Simulation summary

crystal; symmetry; method; total magnetic moment per atom [μ_B/atom]
Pb8Ti8O23; Pm, No. 6; r2SCAN+U; 0.0
Pt2Au3; R-3m, No. 166; r2SCAN+rVV10; 0.0
SrZn2O3; Pmn21, No. 31; r2SCAN meta-GGA; 0.0
Li2Mn2(PO4)3; P-1, No. 2; r2SCAN+U; 0.0